LDA gives NbSn₂ in I4/mcm, no. 140 (remark: doubtful: it includes the strain energy of another functional's geometry) a formation energy from the elements of -0.15 eV atom⁻¹.
LDA predicts that Hf₂SnGeO₈ in C222, no. 21 has a mean atomic volume of 12.7 Å³/atom.
r²SCAN+rVV10+SOC gives Au₂Al₂SeS₃ in Pm, no. 6 a mean atomic volume of 22.9 Å³/atom.
PBEsol predicts that ZnSnSSe in Cm, no. 8 has a K_0 of 13 GPa.
PBEsol gives BaSrPdAl in R3m, no. 160 a single-crystal elastic constant C13 of 11.37 GPa, a single-crystal elastic constant C33 of 20.79 GPa, a single-crystal elastic constant C44 of 5.06 GPa, a free-carrier plasma energy averaged over all directions of 3.272 eV, an ab-plane unscreened plasma frequency of 3.529 eV and an intraband plasma frequency ω_p (E ∥ c) of 2.687 eV.
SOGGA gives SrLu₂S₂H₄ in I4/mmm, no. 139 a computed energy band gap of 0.00 eV.
PET-MAD-S 1.6 (machine-learned potential) predicts that Mg2Cd3SSe4 in Imm2 has an isotropic shear modulus μ (Hill approximation) of 16.49 GPa, an E_Hill of 44.61 GPa, a ν_VRH of 0.352, a polycrystalline P-wave velocity of 4.010 km s⁻¹, a transverse wave speed c_T in a polycrystalline solid of 1.914 km s⁻¹ and a Debye temperature Θ_D from the average sound velocity of 213.4 K.
PET-OMat-S (machine-learned potential) predicts that KMg₂Cd₂P₃ in R-3m, no. 166 has an isotropic shear modulus μ (Hill approximation) of 25.37 GPa, an E_Hill of 62.88 GPa, a single-crystal elastic constant C11 of 95.48 GPa, a single-crystal elastic constant C12 of 35.78 GPa, a single-crystal elastic constant C13 of 14.87 GPa and a single-crystal elastic constant C33 of 57.84 GPa.
HSE06 gives Ca₂VO₃ in Immm, no. 71 (+1.6% strain along [010], no Poisson relaxation) a computed energy band gap of 3.54 eV.
HSE12s predicts that SrIrZn2 in R3m (-3% biaxial strain in the (0001) plane) has a lowest Γ-point phonon frequency excluding acoustic modes (imaginary reported as negative) of 67.51 cm^-1.
HSE06 gives HfTaIn₄ in P4/mmm, no. 123 ((001) plane strained biaxially by +2%, remaining dimensions unchanged) a DOS within ~0.2 eV of E_F of 0.436 states/eV per atom, an elastic strain energy of 10.39 meV atom⁻¹ and an average in-plane stress (tensile positive) of 3.494 GPa.
PBEsol predicts that SbTe5 in P2/m (+2% biaxial strain in the (001) plane) has a DOS within ~0.2 eV of E_F of 0.514 states/eV per atom, an elastic strain energy of 2.748 meV atom⁻¹ and an average in-plane stress (tensile positive) of 0.718 GPa.